DFT results

BeGa2S4(102) surface [No. 121] was studied in DFT-r2SCAN, where its γ_surf equals 0.6 J/m2.
A Bi_Se center in ScInSe2 [No. 166] was studied in a hydrogen-like model (on r2SCAN+rVV10's band mass) (remark: a hydrogen-like estimate), where its acceptor CTL w.r.t. VBM equals 0.00 eV and its energy separation between the deepest defect level and the nearest band edge equals 0.00 eV.
Within DFT-r2SCAN, Ba6Pd2Ag(2-1-12) surface [No. 162] is found to have a γ_surf of 0.4 J/m2.
Within the study of a defect (r2SCAN+rVV10, against HSE06's band edges), an Ag_i center in Sr3PdAs2 [No. 62] is found to have a ΔEf of the defect at midgap under optimal growth conditions for its formation of 1.49 eV and a formation energy of the interstitial with the Fermi level at midgap, referenced to the pure element of 1.49 eV.
Within DFT-r2SCAN, the (20-1) surface of Tb3Co2Ge4 [C2/m] is found to have a vacuum work function of 3.2 eV.
Within r2SCAN+D4, the (001) surface of BiSbOS2 [P4/nmm] is found to have a γ_surf of 0.2 J/m2.
Sc3As2Se [Immm] was studied in DFT-PBEsol, where its formation energy from the elements equals -1.6 eV per atom.
Within RPA on RPBE's orbitals, for r2SCAN's lowest face, DySiO [No. 166] is found to have a γ_RPA of 1.11 J/m2.